Task: estimate the DFT (r2SCAN) result for orthorhombic Ca-Cu-Au compound Ca2CuAu3 in Fmmm.
Answer: average Ca Bader charge 1.45 e, average Cu Bader charge -0.17 e and average Au Bader charge -0.91 e

Task: estimate the DFT (r2SCAN) result for cubic Nb3Al3C (niobium aluminum carbide) in Fd-3m.
Answer: average Nb Bader charge 0.86 e, average Al Bader charge -0.25 e and average C Bader charge -1.85 e

Q: What does r2SCAN+rVV10 give for Ag2CuTeSe4 in I-4?
A: The average Ag Bader charge is 0.33 e, the average Cu Bader charge is 0.46 e, the average Te Bader charge is 0.77 e and the average Se Bader charge is -0.47 e.

Q: What does r2SCAN+rVV10 give for orthorhombic La2AuTe (lanthanum gold telluride) in Cmcm?
A: The average La Bader charge is 1.49 e, the average Au Bader charge is -1.57 e and the average Te Bader charge is -1.41 e.

Q: What does r2SCAN+U+rVV10 give for monoclinic Cu3(SeO3)2Br2 in C2/m?
A: The average Cu Bader charge is 1.20 e, the average Se Bader charge is 2.05 e, the average Br Bader charge is -0.54 e and the average O Bader charge is -1.10 e.

Q: What does DFT (r2SCAN) give for cubic Mo3PtCuN (molybdenum platinum copper nitride) in P2_13?
A: The average Mo Bader charge is 0.95 e, the average Pt Bader charge is -1.21 e, the average Cu Bader charge is -0.11 e and the average N Bader charge is -1.51 e.

Q: What does DFT (r2SCAN) give for hexagonal Ba3SrNb2O9 (barium strontium niobium oxide) in P6_3/m?
A: The average Ba Bader charge is 1.60 e, the average Sr Bader charge is 1.62 e, the average Nb Bader charge is 2.78 e and the average O Bader charge is -1.33 e.

Task: estimate the DFT (r2SCAN) result for orthorhombic Fe-Ir compound Fe3Ir in Pmmn.
Answer: average Fe Bader charge 0.40 e and average Ir Bader charge -1.20 e

Q: What does DFT (r2SCAN) give for Ba2PdF6 in Cmce?
A: The average Ba Bader charge is 1.74 e, the average Pd Bader charge is 1.13 e and the average F Bader charge is -0.77 e.

Task: estimate the DFT (r2SCAN) result for tetragonal Ba-Pt-Ga-Sn compound Ba2Pt4Ga3Sn in P-4m2.
Answer: average Ba Bader charge 1.31 e, average Pt Bader charge -1.15 e, average Ga Bader charge 0.48 e and average Sn Bader charge 0.53 e

Task: estimate the DFT (r2SCAN) result for K2PaNpN4 in P2/m.
Answer: average K Bader charge 0.77 e, average Pa Bader charge 2.49 e, average Np Bader charge 2.22 e and average N Bader charge -1.57 e

Q: What does r2SCAN+U+rVV10 give for triclinic C2H14F2Fe2N2O10S2 in P-1?
A: The average N Bader charge is -1.16 e, the average H Bader charge is 0.42 e, the average Fe Bader charge is 1.58 e, the average C Bader charge is 0.32 e, the average O Bader charge is -1.39 e and the average S Bader charge is 4.07 e.